Compound & Space group & System & Functional & Remark & Axial component b of the ¹⁸¹Ta hyperfine tensor (A∥ = A_iso + 2b) [MHz] \\
\hline
hafnium zirconium oxide HfZrO4 & Pc, no. 7 & Sc–Ta complex (Sc_Hf–Ta_Hf), polar orthorhombic phase, Hf and Zr in alternate (001) planes, charge +1, spin 1/2, about C1 symmetry, nucleus: Ta with 7 O at 1.92 to 2.24 Å, part of the defect, 4.35 Å from the atom with the most spin & DD-PBE0 on HSE06 geometries & transition-metal guests' couplings missed their lab check; the isotropic part lacks core polarization & 0.74 \\
HfO2 & Pca21 & Sc on Hf's site next to Ta on Hf's site, charge +1, spin 1/2, about C1 symmetry, nucleus: Ta with 7 O at 1.89 to 2.21 Å, part of the defect, 3.48 Å from the atom with the most spin & HSE06 & transition-metal guests' couplings missed their lab check; the electron may be partly the host's own; the isotropic part lacks core polarization; in a test radical the isotropic part was over 25% off the all-electron value & 0.13 \\
monoclinic ZrO2 & P21/c & Sc on Zr's site next to Ta on Zr's site, charge -1, spin 1/2, about C1 symmetry, nucleus: Ta with 7 O at 2.02 to 2.24 Å, part of the defect and with the most spin & r2SCAN on HSE06 geometries & transition-metal guests' couplings missed their lab check; the orbital term is left out, and may be large; the isotropic part lacks core polarization; in a test radical the isotropic part was over 25% off the all-electron value & 53.4 \\